When the V_S[0] defect in NiS (nickel sulphide) (#164) (supercell size: 36 atoms, chemical potential limit: Ni-rich) is calculated with MACE-MPA-0 (machine-learned potential), the formation energy is 0.0 eV.
We ran SevenNet-0 (machine-learned potential) on a neutral O vacancy in ilmenite-type ZnTiO3 (R-3) (40-atom cell, from the pure elements) and found that its formation energy is 5.1 eV.
When the Y_i[0] defect in yttrium titanium germanide YTiGe (#129) (24-site supercell, all Δμ = 0 relative to the elemental phases) is calculated with MACE-MPA-0 (machine-learned potential), the formation energy is 4.1 eV.
We ran PET-OMat-S (machine-learned potential) on the V_Ta[0] defect in Ta-W-Mo-Ru compound TaWMoRu (#216) (32-site supercell, all Δμ = 0 relative to the elemental phases) and found that its formation energy is 2.0 eV.
When a neutral Sc-on-Al antisite in Sc3AlO6 (R3) (40-atom cell, from the pure elements) is calculated with SevenNet-0 (machine-learned potential), the formation energy is -1.4 eV.
We ran MACE-MPA-0 (machine-learned potential) on the V_Ti[0] defect in yttrium titanium silicide YTiSi (#129) (24-site supercell, all Δμ = 0 relative to the elemental phases) and found that its formation energy is 2.0 eV.
We ran r²SCAN on the Ge_Si[0] defect in SiGe (#166) (supercell size: 64 atoms, chemical potential limit: Si-rich) and found that its formation energy is 0.0 eV.
When a neutral O vacancy (site 1 of 2) in SrHfO3 (Pnma) (40-atom cell, from the pure elements) is calculated with r²SCAN, the formation energy is 7.2 eV.